First-principles data

compound; symmetry; method; bulk modulus [GPa]
Ba2SnTe3; P-3m1; r2SCAN; 34
hexagonal LuPtIn; P6̄2m; r2SCAN; 116
tetragonal HfZr₃Pd; I4mm; r2SCAN; 107
orthorhombic SrNi₄BeSi₃; Cmcm; r2SCAN; 133
Co2PdAuGe2; Amm2; r2SCAN; 141
monoclinic KTi₂F₇; P2/m; r2SCAN+U; 85
tetragonal Fe₃CoAl₆; P4/mmm; r2SCAN; 129
tetragonal CuIn₃Sb₂Te₂; P4̄m2; r2SCAN+rVV10; 49